formula & space group & system & functional & mean surface energy γ [J/m²] & mean surface stress (f$_{xx}$ + f$_{yy}$)/2 (tension positive) [N/m] \\
\hline
V2Pd3 & I4/mmm & (101) surface, ending in Pd over Pd and V and, on the other side, ending in Pd over V & r2SCAN & 1.99 & 1.2 \\